First-principles data

magnesium beryllium zinc oxide MgBeZn2O4 in I-42m by HSE06 → mean electron effective mass 0.33 electron masses